At the r²SCAN level, Ca5Pd2Ge (space group I4/mcm) shows a mean Bader basin volume (Ca) of 16.8 Å³, a mean Bader basin volume (Pd) of 37.2 Å³ and a mean Bader basin volume (Ge) of 52.9 Å³.
At the r²SCAN level, the iridium palladium germanide IrPdGe$_{2}$ (space group P2$_{1}$/m) shows a mean Bader basin volume (Ir) of 18.7 Å³, a mean Bader basin volume (Pd) of 17.0 Å³ and a mean Bader basin volume (Ge) of 14.0 Å³.